Simulation summary

According to r2SCAN meta-GGA, a dilute Sb dopant in GeHf in Pnma has an enthalpy of solution of Sb of 1.30 eV, a dissolution energy of antimony at saturation of 1.47 eV and a change in supercell volume due to one Sb atom of 9.4 Å^3.
According to r2SCAN meta-GGA, a dilute Sb dopant in Co$_{7}$NiSi$_{16}$ in Fm$\bar{3}$m has an enthalpy of solution of Sb of 1.48 eV, a dissolution energy of antimony at saturation of 1.48 eV and a change in supercell volume due to one Sb atom of 10.1 Å^3.
At the r2SCAN meta-GGA level, a dilute Sb dopant in MgSnZr$_{6}$ in P$\bar{6}$m2 shows an enthalpy of solution of Sb of -2.07 eV, a dissolution energy of antimony at saturation of 0.24 eV and a change in supercell volume due to one Sb atom of -1.1 Å^3.
According to r2SCAN meta-GGA, a dilute Sb dopant in fluorite-type nickel disilicide has an enthalpy of solution of Sb of 1.98 eV, a dissolution energy of antimony at saturation of 1.98 eV, a change in supercell volume due to one Sb atom of 14.4 Å^3 and a Sb–vacancy binding energy of 0.68 eV.
At the r2SCAN meta-GGA level, a dilute Sb dopant in NTi$_{4}$Zr in C2/c shows an enthalpy of solution of Sb of -1.66 eV, a dissolution energy of antimony at saturation of 0.59 eV and a change in supercell volume due to one Sb atom of -3.8 Å^3.
At the r2SCAN meta-GGA level, a dilute Sb dopant in IrSiTi in Pnma shows an enthalpy of solution of Sb of 0.78 eV, a dissolution energy of antimony at saturation of 1.67 eV and a change in supercell volume due to one Sb atom of 10.0 Å^3.